Within rev-vdW-DF2, Co₃Fe₂Pt₄Mn (P2/m, no. 10) (remark: doubtful: it includes the strain energy of another functional's geometry) is found to have a ΔH_mix relative to MnPt₄Co₅ (P4/m) and MnPt₄Fe₅ (P4/m) of 1.395 meV atom⁻¹.